First-principles data

formula	theory	remark	bond dissociation energy at 0 K [eV]
gas-phase dissociation W(CO)5(PMe3) → W(CO)4(PMe3) + CO	PBE0-D3(BJ)//ωB97X-D3(BJ)	not checked against measurements	2.11